According to r²SCAN, the (10-10) surface of YbMgSn (P-62m) (slab thickness = 13.0 Å) has an average nearest-neighbor distance of 3.002 Å, a geometric slab thickness excluding atomic radii of 12.01 Å and a smallest interatomic separation of 2.861 Å.
At the PBEsol level, neutral antisite Al on the Nb sublattice (next to 1 C and 3 N) in Nb3AlC2N2 (P3m1) (32-atom supercell, referenced to the pure elements) shows a defect formation enthalpy ΔHf of -0.62 eV.
According to PET-MAD-S 1.6 (machine-learned potential), PdSn (P63/mmc) has a ΔEf of -0.49 eV/atom.
At the PBEsol+DMFT level, Zn-site Ag in Sc4CoZnGa2 (R-3m) (sublattice concentration 1/4) shows a maximum long-time d-shell magnetic moment in the paramagnetic phase of 0.930 Bohr magnetons and a largest instantaneous d-shell magnetic moment of 1.633 Bohr magnetons.